Calculated properties

We ran r²SCAN+rVV10 on (In, Gd)-codoped w-AlN with In on 8.33% and Gd on 8.33% of cation sites (σ = 0, single SQS configuration, Al40In4Gd4N48) and found that its mean Born effective charge of N (perpendicular to c) is -2.64 e and its mean Born effective charge of N (along c) is -2.77 e.